- hexafluoroacetylacetone (enol) adsorbed on hydroxylated monoclinic HfO2(-111), with 2.3 terminal OH and 2.3 bridging OH per nm², coverage 0.76 per nm², intact: r²SCAN+rVV10 (remark: not checked against measurements; at best metastable, as a reacted form is lower in r2SCAN+rVV10; a bond of the surface opens) E_ads (negative for stable adsorption) -1.79 eV
- CH₃C(CH₂)CH₃ adsorbate on Ru(10-11): optB88-vdW//rev-vdW-DF2 (remark: the same calculation in rev-vdW-DF2 missed its lab check) adsorption energy (negative values indicate binding) -1.48 eV, formation energy with CH₄(g) and H₂(g) as reference states 1.79 eV
- TiCp(NMe2)3 adsorbed on α-cristobalite SiO2(101) with 4.9 single silanols per nm², coverage 0.61 per nm², intact: r²SCAN+rVV10 (remark: this method missed its lab check) E_ads (negative for stable adsorption) -1.07 eV
- MoO2(acac)2 adsorbed on Mo(110) precovered with 3.4 C2H5 per nm², 1.75 nm² cell, acac: acetylacetonate: optB88-vdW//rev-vdW-DF2 (remark: the same calculation in rev-vdW-DF2 missed its lab check on clean surfaces) adsorption energy (negative values indicate binding) -5.18 eV